Simulation summary

We ran r2SCAN+U on F$_{\mathrm{i}}$ in Ca$_{2}$Nd$_{2}$FeNb$_{3}$O$_{14}$ in P2/c (remark: with one O atom pushed out of its site) and found that its effective volume of one added fluorine atom is -4.9 Å³. We ran r²SCAN on interstitial F in CoSi4 in I4/mmm and found that its effective volume of one added fluorine atom is 10.0 Å³ and its Δμ$_{tot}$ of the cell upon incorporation of a single F atom is 0.00 μ_B. We ran r²SCAN on F$_{\mathrm{i}}$ in Zr$_{4}$MoC$_{5}$ in R-3m (remark: with one C atom pushed out of its site) and found that its effective volume of one added fluorine atom is 18.6 Å³. We ran r²SCAN on F$_{\mathrm{i}}$ in Co$_{9}$Si$_{4}$B$_{2}$ in I-42m and found that its effective volume of one added fluorine atom is 7.1 Å³ and its Δμ$_{tot}$ of the cell upon incorporation of a single F atom is 1.87 μ_B. We ran r²SCAN on F$_{\mathrm{i}}$ in IrB in P-6m2 and found that its effective volume of one added fluorine atom is 18.8 Å³ and its Δμ$_{tot}$ of the cell upon incorporation of a single F atom is 0.00 μ_B. When interstitial F in In4As3P in P-43m is calculated with r2SCAN+rVV10, the effective volume of one added fluorine atom is 2.5 Å³ and the Δμ$_{tot}$ of the cell upon incorporation of a single F atom is 0.00 μ_B. We ran r²SCAN on interstitial F in Mo4N3 in Imm2 (remark: with one N atom pushed out of its site) and found that its effective volume of one added fluorine atom is 10.0 Å³. We ran r²SCAN on F$_{\mathrm{i}}$ in ordered Ba$_{0.5}$Sr$_{0.5}$O in R-3m and found that its effective volume of one added fluorine atom is 16.0 Å³ and its Δμ$_{tot}$ of the cell upon incorporation of a single F atom is 1 μ_B. When F$_{\mathrm{i}}$ in Sr$_{2}$Pt$_{4}$Si$_{2}$As in I-4m2 is calculated with r²SCAN, the effective volume of one added fluorine atom is 20.3 Å³ and the Δμ$_{tot}$ of the cell upon incorporation of a single F atom is 0.00 μ_B. When F$_{\mathrm{i}}$ in MnP-type PdGe is calculated with r²SCAN, the effective volume of one added fluorine atom is 17.6 Å³ and the Δμ$_{tot}$ of the cell upon incorporation of a single F atom is 0.00 μ_B. We ran r²SCAN on F$_{\mathrm{i}}$ in Nb$_{2}$O$_{3}$ in C2/c and found that its effective volume of one added fluorine atom is 10.0 Å³ and its Δμ$_{tot}$ of the cell upon incorporation of a single F atom is 0.00 μ_B. When interstitial F in Zr3Al3C5 in P63/mmc is calculated with PBEsol, the effective volume of one added fluorine atom is 7.5 Å³ and the Δμ$_{tot}$ of the cell upon incorporation of a single F atom is 0.00 μ_B. We ran r²SCAN on interstitial F in Pt2Te in P63/mmc and found that its effective volume of one added fluorine atom is 19.7 Å³ and its Δμ$_{tot}$ of the cell upon incorporation of a single F atom is 0.00 μ_B. We ran r²SCAN on F$_{\mathrm{i}}$ in Hf$_{12}$TiN$_{7}$ in R-3 and found that its effective volume of one added fluorine atom is 3.4 Å³ and its Δμ$_{tot}$ of the cell upon incorporation of a single F atom is 0.00 μ_B. We ran r2SCAN+rVV10 on interstitial F in MgCd3Te4 in Amm2 and found that its effective volume of one added fluorine atom is -3.2 Å³ and its Δμ$_{tot}$ of the cell upon incorporation of a single F atom is 0.00 μ_B. We ran r²SCAN on F$_{\mathrm{i}}$ in Mg$_{3}$BN$_{3}$ in P6$_{3}$/mmc and found that its effective volume of one added fluorine atom is 6.9 Å³ and its Δμ$_{tot}$ of the cell upon incorporation of a single F atom is 0.97 μ_B. We ran r²SCAN on F$_{\mathrm{i}}$ in GaSi$_{3}$C$_{3}$N in Pm and found that its effective volume of one added fluorine atom is 9.2 Å³ and its Δμ$_{tot}$ of the cell upon incorporation of a single F atom is 0.00 μ_B. We ran r²SCAN on F$_{\mathrm{i}}$ in GdZrCu$_{4}$Si$_{4}$ in P4/mmm and found that its effective volume of one added fluorine atom is 14.3 Å³ and its Δμ$_{tot}$ of the cell upon incorporation of a single F atom is 0.07 μ_B. We ran r²SCAN on interstitial F in scheelite-type YVO4 in I41/a and found that its effective volume of one added fluorine atom is 4.2 Å³ and its Δμ$_{tot}$ of the cell upon incorporation of a single F atom is 1 μ_B. When F$_{\mathrm{i}}$ in Sr$_{4}$Bi$_{6}$O$_{19}$ in I23 is calculated with r²SCAN, the effective volume of one added fluorine atom is 11.0 Å³ and the Δμ$_{tot}$ of the cell upon incorporation of a single F atom is 1 μ_B. When F$_{\mathrm{i}}$ in HgCd$_{5}$O$_{6}$ in C2/m is calculated with r²SCAN, the effective volume of one added fluorine atom is 24.7 Å³ and the Δμ$_{tot}$ of the cell upon incorporation of a single F atom is 1 μ_B. We ran r²SCAN on F$_{\mathrm{i}}$ in Ni$_{5}$Ge$_{2}$ in P6$_{3}$cm and found that its effective volume of one added fluorine atom is 9.4 Å³ and its Δμ$_{tot}$ of the cell upon incorporation of a single F atom is 0.00 μ_B. We ran r2SCAN+rVV10 on F$_{\mathrm{i}}$ in ordered Mg$_{0.25}$Hg$_{0.75}$Te in P-43m and found that its effective volume of one added fluorine atom is -4.3 Å³ and its Δμ$_{tot}$ of the cell upon incorporation of a single F atom is 0.00 μ_B. We ran r²SCAN on F$_{\mathrm{i}}$ in RuO$_{3}$ in P6$_{3}$22 (remark: with one O atom pushed out of its site) and found that its effective volume of one added fluorine atom is 10.9 Å³.